According to r2SCAN+rVV10, a slab model of the orthorhombic Pca21 HfO2 (111) surface (free-standing, 5 cation layers) (polar axis along c, 1×2 cell, OH⁻ added to the positive face and H⁺ to the negative face, 3 of each per 90 Å² cell) (remark: not checked against measurements) has a change from the bulk in the spacing between cation layers 1 and 2 (counted from the polarization's positive face) of -1.1 %, a change from the bulk in the spacing between cation layers 2 and 3 (counted from the polarization's positive face) of -1.0 %, a change from the bulk in the spacing between cation layers 3 and 4 (counted from the polarization's positive face) of -0.3 % and a change from the bulk in the spacing between cation layers 4 and 5 (counted from the polarization's positive face) of -0.3 %. According to r2SCAN+rVV10, an unsupported (100) nanosheet comprising 4 cationic layers of orthorhombic Pbcn-Hf0.5Zr0.5O2 (indexing cell: 4.9 × 5.7 × 5.2 Å, cation order: alternating Hf/Zr planes, adsorbates: none) (remark: not checked against measurements) has a spacing between cation layers 1 and 2 (counted from the surface, mean of both faces) of 2.449 Å and a spacing between cation layers 2 and 3 (counted from the surface, mean of both faces) of 2.489 Å. At the rev-vdW-DF2 level, SiBr2I adsorbed on the Si-terminated TaSi2(10-12) surface (remark: some starts fell apart, so it may be short-lived) shows a shortest bond from adsorbate Si to surface Ta of 2.57 Å, a shortest bond from adsorbate I to surface Si of 3.08 Å, a shortest bond from adsorbate I to surface Ta of 3.10 Å, a longest Br-Si bond length within the adsorbate of 2.29 Å and a Si-I bond length within the adsorbate of 2.72 Å. At the HSE06 (relaxed in HSE06) + transition-state theory with r2SCAN prefactors level, an O vacancy in amorphous In-Zn oxide (In:Zn = 1:1) (mean over samples) (remark: a learned potential made the glass; not checked against measurements) shows an activation energy of the defect's diffusivity (charge +2, 100 to 400 °C) of 1.20 eV. At the HSE06-D3(BJ)//r2SCAN+rVV10 level, the reaction Al(HCOO)3* → Al vacancy + Al(HCOO)3(g) at a top Al atom (originally bonded to 5 F) on α-AlF3(01-12) (CN = 5 site) (surface area of 1.92 nm² per cell) (remark: not checked against measurements; a state may be metastable) shows a desorption energy of the etch product of 4.67 eV. At the HSE06 (partly with r2SCAN force constants) + T-matrix and Boltzmann transport level, Ge_As in cubic InAs [F-43m, No. 216] (BTE-RTA, T = 300 K, q = -1, n_def = 1e20 cm⁻³, carrier-phonon scattering not included) (remark: the same calculation in r2SCAN missed its lab check on dopants that give free carriers; the defect's scattering is probably a little low; the change in the bonds probably reaches beyond the atoms calculated) shows a phonon frequency (below which 50% of the heat is carried) of 1.1 THz and a phonon mean free path (below which 50% of the heat is carried) of 460 nm. At the DD-PBE0 on HSE06 geometries level, Ag_i in quartz (SiO2) [P3221, No. 154] (charge +2, spin 1/2, about C2 symmetry, nucleus: Si with 4 O at 1.57 to 1.69 Å, 2.88 Å from the atom with the most spin, mean of 2 alike) (remark: the isotropic part lacks core polarization) shows an isotropic ²⁹Si hyperfine coupling a of 6.57 MHz and an axial ²⁹Si hyperfine coupling b (A∥ = a + 2b) of 0.35 MHz. According to PBE0-D3(BJ)/SMD//B3LYP-D4, Si-H bond breaking by aqueous OH⁻ etchant on silicon (Si(SiH3)F2-H cluster model) (associative pathway, 3 additional explicit waters, etchant concentration 1 mol/L) (remark: this method missed its lab check; no saddle was found, so a constrained structure stands in for it; in ωB97M-V/SMD it lies below a neighboring minimum, so is no barrier from that side) has a Gibbs energy of the first transition state relative to the separated reactants (Si-O forms and H transfer, 25 °C) of 33.3 kJ/mol. According to r2SCAN+rVV10, the reaction Si-O + HF → Si-F + H-O of one molecule with one Si-O bond in amorphous SiOₓ with x = 1.75 (modelled as Si40O70) (at one 1.62 Å bond picked as typical, with the attacked Si bonded to 4 O, and the leaving O to 2 Si at an angle of 125° to the bond, before the molecule comes) (remark: the glass is a bond-switching model) has a Bader charge of the attacked Si of 3.26 e and a Bader charge of the leaving O of -1.63 e. According to scalar-relativistic LDA, an isolated system of one neutral selenium atom and one neutral cesium atom (lowest-energy electronic solution found, classical scattering integral over the repulsive part of the pair potential, energy as E_CM) (remark: not checked against measurements) has a momentum-transfer cross section (at 100 eV) of 5.37 Å², a momentum-transfer cross section (at 300 eV) of 3.30 Å², a momentum-transfer cross section (at 1000 eV) of 1.79 Å² and a momentum-transfer cross section (at 3000 eV) of 0.934 Å². According to r²SCAN, an O atom (bonded to 2 In and 1 Ga; 3.40 Å from the defect) at an O vacancy (charge 0; the missing O was bonded to 2 In and 1 Ga; nearest metals Ga at 1.6 Å, In at 2.2 Å, In at 2.6 Å, Ga at 3.0 Å and In at 3.6 Å) in amorphous In-Ga oxide (In:Ga = 3:1) (remark: such values missed their lab check; a learned potential made the glass) has a quadrupole coupling C_Q of ¹⁷O of 4.56 MHz and a field-gradient asymmetry η of 0.06. At the LDA level, sphalerite-structure AlN:(Zn,Si) with 4.17 at.% Zn and 4.17 at.% Si relative to all cations (fully relaxed Al44Zn2Si2N48 supercell, one special quasi-random structure) (remark: not checked against measurements) shows a lattice constant a of 4.341 Å. According to PBE0-D3(BJ)/SMD//B3LYP-D4, Hf–O bond cleavage in Hf(OH)3-OHf(OH)3 (a cluster model of HfO2) by HF2⁻ in aqueous solution (no further explicit waters, etchant at 1 mol/L, a path on which the metal first binds the new group) (remark: this method missed its lab check; the metal has fewer neighbors than in many solids, so may react far more easily than its film; the metal may hold too few waters; with so few waters the separated reactants lie too high, so the etchant seems too reactive; ωB97M-V's barriers on metals are below measured ones; forms with a further bridge, which can be much lower, were left out) has a Gibbs energy barrier at 25 °C (largest rise from the reactants or any minimum reached first) of 59.0 kJ/mol and a log10 of the Eyring rate per bond in s⁻¹ (25 °C, 1 mol/L of etchant) of 2.5. At the r2SCAN+rVV10 level, Mo(CO)6 adsorbed on bare W(110) slab (A = 1.13 nm² per cell) (remark: the adsorbed molecule has a nearly broken bond) shows a shortest distance from the molecule's C to the surface's W of 2.01 Å, a shortest distance from the molecule's O to the surface's W of 2.05 Å, a shortest distance from the molecule's Mo to the surface's W of 2.91 Å, an elongation of the molecule's most stretched Mo-C bond on adsorption of 27 % and a net Bader charge of the adsorbed molecule of -3.26 e. According to PBEsol (partly with r2SCAN force constants) + T-matrix and Boltzmann transport, interstitial Fe in bixbyite In2O3 [Ia-3] (charge +3, 5 unpaired electrons, no free-carrier scattering, 1e20 defects/cm³) (remark: the same calculation in r2SCAN missed its lab check on dopants that give free carriers; the defect's scattering is probably a little low; leaves out scattering by the defect's spin or reorientation; rough, as an atom is too loosely held to be harmonic) has a mean phonon-defect scattering rate (0.5 THz) of 3.7 ns⁻¹, a mean phonon-defect scattering rate (1 THz) of 600 ns⁻¹, a mean phonon-defect scattering rate (1.5 THz) of 70 ns⁻¹, a mean phonon-defect scattering rate (2 THz) of 99 ns⁻¹, a mean phonon-defect scattering rate (3 THz) of 150 ns⁻¹ and a mean phonon-defect scattering rate (4 THz) of 140 ns⁻¹. According to r2SCAN+rVV10, a freestanding (0001)-oriented film of wurtzite GaN (P63mc, 2 cation layers thick) (2 by 2 cell, the positive face taking up 3 F⁻ and the negative face the same number of H⁺ for every 35 Å²) (remark: not checked against measurements) has a mean bond length of F bound to 2 cations (at the polarization's positive face) of 2.08 Å, a mean Bader charge of F bound to 2 cations (at the polarization's positive face) of -0.77 e, a mean bond length of N bound to 4 cations (at the polarization's positive face) of 1.96 Å and a mean Bader charge of N bound to 4 cations (at the polarization's positive face) of -1.59 e. At the HSE06 on r2SCAN geometries level, an O atom (bonded to 3 In and 1 Zn; 2.35 Å from the defect) at interstitial H (charge -1; as a hydroxyl; nearest metals In at 2.6 Å, In at 2.6 Å, In at 2.7 Å, Ga at 2.8 Å and In at 2.8 Å) in amorphous InGaZnO_x (In/Ga/Zn molar ratio 2/2/1) (remark: such values missed their lab check; a learned potential made the glass; it may ionize in a larger cell; metals trap two of the electrons, and in HSE06 such forms are almost never as stable as charge +1) shows a quadrupole coupling C_Q of ¹⁷O of -2.59 MHz. At the optB86b-vdW level, the 2D heterojunction of monolayer BN and polar α-In2Se3-structured monolayer Al2Se3 (√7×√7 on √3×√3 cells, rotated by 11°, the polar layer strained to fit, the polar layer's dipole away from BN, which lies on its sixfold side) (remark: not checked against measurements) shows a valence band maximum relative to the vacuum above of -5.983 eV and a conduction band minimum relative to the vacuum above of -4.925 eV. At the transition-state theory on ωB97M-V//r2SCAN+rVV10 level, the reaction O-H* + Ru(chd)(CO)3 → O-Ru(CO)3(chd·H)* (Ru(chd)(CO)3 = tricarbonyl(1,3-cyclohexadiene)ruthenium) on hydroxylated monoclinic ZrO2(-111), with 4.5 bridging OH per nm² (1.33 nm² cell, gas at 10 Pa) (remark: r2SCAN+rVV10 missed its lab check on sticking probabilities; a lower path may exist; with estimated vibrations) shows a log10 of the rate constant of the reaction from the adsorbed state in s⁻¹ (250 °C) of -9.6. According to harmonic transition-state theory on optB88-vdW//rev-vdW-DF2, SiHOCH(CH3)2(ads) → CH3CH(CH3)O(ads) + SiH(ads) on C54-phase TiSi2(111) with Si termination (remark: the same calculation in rev-vdW-DF2 missed its lab check on barriers) has a log10 of the forward rate constant in s⁻¹ (200 °C) of 5.3, a log10 of the forward rate constant in s⁻¹ (300 °C) of 6.5, a log10 of the forward rate constant in s⁻¹ (400 °C) of 7.3 and a log10 of the backward rate constant in s⁻¹ (300 °C, per site at unit coverages) of 8.8. At the RPBE level, a near-interface N-Si2 dangling bond in the Si4O5N2/Si(001) system (4.6 Å into the amorphous Si4O5N2 from interface 2, total charge 0, reaction: N-H → bare N + H on a nearby anion) (remark: one path at one site in one model; not checked against measurements) shows a forward barrier of 2.62 eV, a reverse barrier of 0.51 eV and a reaction energy (final less initial state) of 2.10 eV. At the r2SCAN+rVV10//rev-vdW-DF2 level, the reaction Al(CH2CHCH2)I* → Al(CH2CHCH2)* + I* on Al/Co-terminated CoAl(110) (remark: this method puts whole depositions too far uphill; the slab's lower magnetic state isn't used) shows a reaction energy (each species adsorbed separately) of -0.61 eV. According to r2SCAN-D4//ωB97X-D3(BJ), the gas-phase dissociative electron attachment e⁻ + BHMe2 → BHMe⁻ + CH3 (remark: not checked against measurements) has a thermochemical threshold energy at 0 K of 4.32 eV. According to r²SCAN, an O atom (of a hydroxyl; neighbours Zn at 2.05 Å (which has 4 O), In at 2.10 Å (5 O), Zn at 2.10 Å (4 O); H at 1.042 Å; 1.04 Å from the defect) at interstitial H (charge +1; as a hydroxyl; nearest metals Zn at 2.5 Å, In at 2.6 Å, Ga at 2.6 Å, Zn at 2.6 Å and Zn at 2.8 Å) in low-density amorphous structure of InGaZnO4 at 4.75 grams per cubic centimetre (remark: not checked against measurements; a learned potential made the glass; includes a lasting rearrangement of the glass; without the cell's charged background, about 0.2 eV higher per unit of positive charge; with the core hole its sign may differ) has an initial-state O 1s binding-energy shift (relative to its element's mean in the defect-free film) of 0.60 eV and an initial-state O 1s binding-energy shift (relative to the same atom without the defect) of 0.26 eV.